According to scalar-relativistic LDA, an isolated neutral Al–Ca atom pair (lowest electronic state found, head-on collision, by centre-of-mass energy) (remark: not checked against measurements) has an internuclear separation at closest approach for E = 1 eV of 2.094 angstrom, an internuclear separation at closest approach for E = 3 eV of 1.882 angstrom, an internuclear separation at closest approach for E = 10 eV of 1.531 angstrom, an internuclear separation at closest approach for E = 30 eV of 1.233 angstrom, an internuclear separation at closest approach for E = 100 eV of 0.932 angstrom and an internuclear separation at closest approach for E = 300 eV of 0.643 angstrom.